Computed values

With r2SCAN+rVV10, we obtain for Cl5CsRa2 (No. 140) a volume of 33.8 Å³ per atom. Calculations on Fe2O8Si2Sr (No. 1) with r2SCAN+U yield a volume of 13.6 Å³ per atom. With r2SCAN meta-GGA, we obtain for CsTe (No. 71) a volume of 59.3 Å³ per atom. With r2SCAN meta-GGA, we obtain for K2CoMnS4 (P2/c) a volume of 24.5 Å³ per atom.